{"compound": "YFeGeSi(150) slab", "space_group": "Cmcm", "method": "r²SCAN", "surface formation energy [J/m2]": 1.01}